DFT results

Task: estimate the DFT (PBEsol) result for MoNi7 (P-6m2).
Answer: elastic constant C33 427.2 GPa, elastic constant C44 71.40 GPa, Poisson's ratio (Hill average) 0.331, longitudinal speed of sound in a polycrystal 6.189 km/s, transverse speed of sound in a polycrystal 3.111 km/s and elastic Debye temperature 468.1 K

Q: What does r2SCAN+rVV10 give for C3H3BrN2O3 (P21/m) (+1% biaxial strain in the (001) plane) (remark: doubtful)?
A: The hole mass (harmonic mean over directions) is 2.735 m_e.

Q: What does DFT-LDA give for W3CrO12 (I4mm, tetragonal)?
A: The formation energy is -2.29 eV per atom.

Q: What does r2SCAN-L give for PbMn2S6 (P-31m, trigonal) (remark: not the ground state)?
A: The density of states within about 0.2 eV of the Fermi level is 0.456 states/eV per atom, the spin polarisation near the Fermi level is 56.05 % and the largest spin moment on one atom is 2.763 μB.

Q: What does DFT-LDA give for A15 Ti3Ir?
A: The density of states within about 0.2 eV of the Fermi level is 1.357 states/eV per atom.

Q: What does AM05 give for Ca2BO3F (R-3c, rhombohedral)?
A: The volume is 21.9 Å³ per atom.

Task: estimate the DFT (PBEsol) result for Lu2Ru2O7 (Fd-3m) (remark: doubtful).
Answer: formation energy -2.23 eV per atom

Task: estimate the vdW-DF2 result for Pt2Co3Ni2Al7 (P2/m, monoclinic) ([010]–[100] shear strain: +1.5%).
Answer: calculated band gap 0.00 eV

Q: What does DFT (PBEsol) give for Sr2Ni4CuSb3 (P-4m2, tetragonal)?
A: The volume is 18.9 Å³ per atom.

Q: What does r2SCAN meta-GGA give for Ta4W3Ru (Pmmm)?
A: The lattice constant a is 3.211 Å, the lattice constant b is 4.546 Å, the lattice constant c is 9.087 Å, the density is 17.23 g/cm³ and the mean distance to the nearest neighbour is 2.768 Å.

Q: What does PET-OMat-S (machine-learned potential) give for ordered Mg0.25Zn0.25Hg0.5Se0.25Te0.75 (Amm2, orthorhombic)?
A: The shear modulus (Hill average) is 15.37 GPa, the Young's modulus (Hill average) is 40.52 GPa, the highest zone-centre vibration of the computed cell is 257.2 cm⁻¹, the energy relative to the Pmm2 order is 2.744 meV/atom, the Poisson's ratio (Hill average) is 0.318 and the longitudinal speed of sound in a polycrystal is 3.077 km/s.

Task: estimate the EAM (force field) result for TaMo (Fd-3m, cubic) (in the WMo lattice).
Answer: shear modulus (Hill average) 103.1 GPa, Young's modulus (Hill average) 275.0 GPa, elastic constant C11 389.5 GPa, elastic constant C12 218.2 GPa, elastic constant C44 116.7 GPa and Poisson's ratio (Hill average) 0.334

Q: What does DFT (PBEsol) give for MgPb2ZnS4 (I-4) (at 3 GPa) (remark: doubtful: the cells may differ in a second way, such as a distortion that only some of them made, so their differences needn't come from the stated change)?
A: The change in volume is -18.48 %.

Q: What does PET-OMAD-S (machine-learned potential) give for LiIn5S4Se4 (P-42m, tetragonal)?
A: The volume is 26.0 Å³ per atom.

Task: estimate the vdW-DF2 result for CoMgGe (P4/nmm, tetragonal) (remark: doubtful: it includes the strain energy of another functional's geometry).
Answer: formation energy -0.16 eV per atom

Q: What does r2SCAN meta-GGA give for B19 MoRh (under biaxial strain of +1% in the (100) plane)?
A: The calculated band gap is 0.00 eV.
Measurements on unstrained MoRh (phase not stated) find a band gap of 0 eV (a metal, no gap).

Task: estimate the DFT-LDA result for alpha-cristobalite GeO2 (P41212, tetragonal) (uniaxial strain ∥ [110]: -2.4%, transverse dimensions constant).
Answer: calculated band gap 3.63 eV
Measurements on unstrained GeO2 (rutile, P42/mnm) find a band gap of 4.6 eV.

Task: estimate the PET-OMat-S (machine-learned potential) result for LaPtGa3 (I4mm, tetragonal).
Answer: bulk modulus 85 GPa

Q: What does PET-MAD-S 1.6 (machine-learned potential) give for ordered SnS0.2Te0.8 (C2/m, monoclinic)?
A: The bulk modulus is 40 GPa.

Q: What does MACE-MPA-0 (machine-learned potential) give for Y3ScGa4O12 (Pm, monoclinic)?
A: The lowest optical phonon at the zone centre (negative if imaginary) is 98.45 cm⁻¹.

Q: What does AM05 give for CrNi6Pb (P4/mmm, tetragonal)?
A: The magnetic moment is 0.22 μB per atom.

Q: What does HSE06 hybrid DFT give for TmAuGe (P63mc, hexagonal)?
A: The largest spin moment on one atom is 1.985 μB.

Task: estimate the DFT-LDA result for ordered Mg0.5Hg0.5MnTe2 (R3m, rhombohedral) (remark: not the ground state).
Answer: calculated band gap 0.24 eV

Q: What does HSE06 hybrid DFT give for Pb9Sb8S21 (C2/c, monoclinic) ([100]–[010] shear strain: +2.25%)?
A: The calculated smallest direct gap is 2.293 eV, the energy relative to the unstrained cell is 0.830 meV/atom and the shear stress is 0.437 GPa.
Experimentally, unstrained Pb9Sb8S21 (semseyite, C2/c) has a band gap of 1.5 eV.